According to B3LYP, pyrope garnet Al2Mg3O12Si3 has a computed band gap of 7.4 eV. As measured, it has a band gap of 8.7 eV (pyrope, 300 K, normal-incidence specular reflectance).